First-principles data

Formula & Space group & System & Functional & Result \\
\hline
Al4BiAsSb2 & R3m & - & LDA & cell volume per atom 27.4 A^3/atom \\
ILaNa2O6 & R-3 & (11-20) biaxial strain, ε = +2% & r2SCAN & length of lattice vector c 14.38 angstrom; ρ 4.778 g/cm³; average nearest-neighbor distance 2.035 angstrom; d_min(La–first shell) 2.384 angstrom; d_max from La to its first coordination shell 2.432 angstrom; εzz (z normal to the (11-20) plane) -1.496 % \\